Calculations on 3C-SiC (F-43m) with Ga on 1.56% of the Si sites (7.6×10²⁰ cm⁻³) (periodic array of neutral dopants, at the undoped r2SCAN lattice, site symmetry -43m) with DFT (r2SCAN) (remark: not checked against measurements) yield an average Ga nearest-neighbor distance of 1.997 Å, an off-centre displacement of gallium of 0.00 Å and an average nearest-neighbor distance of the replaced atom in the undoped crystal of 1.887 Å.
Calculations on 3C-SiC:Ga (F-43m, [Ga] = 1.5×10²¹ cm⁻³, 3.12% of Si sites) (ordered array of charge-neutral dopants, undoped r2SCAN cell parameters, dopant point group -43m) with DFT (r2SCAN) (remark: not checked against measurements) yield an average Ga nearest-neighbor distance of 1.996 Å, an off-centre displacement of gallium of 0.00 Å and an average nearest-neighbor distance of the replaced atom in the undoped crystal of 1.887 Å.